{"compound": "amorphous In-Ga-Zn oxide (In:Ga:Zn = 5:1:6)", "system": "Zn atom (neighbours O at 1.94, 1.99 and 2.02 Å; H at 1.58 Å; nearest metal In at 2.95 Å; 1.58 Å from the defect) at an O vacancy holding one H (charge 0; as H on metal; the missing O was bonded to 2 In and 2 Zn; nearest metals In at 1.7 Å, In at 2.1 Å, Zn at 2.5 Å, Zn at 2.7 Å and Zn at 2.9 Å)", "method": "DFT-r2SCAN", "remark": "not checked against measurements; a learned potential made the glass; it may ionize in a larger cell; the isotropic part lacks core polarization; this form is never the stable one in HSE06", "isotropic ⁶⁷Zn hyperfine coupling constant [MHz]": 67.9, "smallest-magnitude principal value of the ⁶⁷Zn hyperfine tensor [MHz]": 65.0, "intermediate-magnitude principal value of the ⁶⁷Zn hyperfine tensor [MHz]": 65.2, "zinc-67 principal hyperfine parameter A of largest magnitude [MHz]": 73.7}
{"compound": "amorphous In-Ga-Zn oxide (In:Ga:Zn = 1:2:1)", "system": "Zn atom (neighbours O at 2.01, 2.04 and 2.13 Å; H at 1.76 Å; nearest metal Ga at 2.69 Å; 1.72 Å from the defect) at an O vacancy holding one H (charge 0; as H on metal; the missing O was bonded to 2 Ga and 1 Zn; nearest metals Zn at 1.7 Å, Ga at 1.9 Å, Ga at 1.9 Å, Ga at 3.1 Å and Zn at 3.3 Å)", "method": "DFT-r2SCAN", "remark": "not checked against measurements; a learned potential made the glass; it may ionize in a larger cell; the isotropic part lacks core polarization; this form is never the stable one in HSE06", "isotropic ⁶⁷Zn hyperfine coupling constant [MHz]": 150, "smallest-magnitude principal value of the ⁶⁷Zn hyperfine tensor [MHz]": 141, "intermediate-magnitude principal value of the ⁶⁷Zn hyperfine tensor [MHz]": 145, "zinc-67 principal hyperfine parameter A of largest magnitude [MHz]": 164}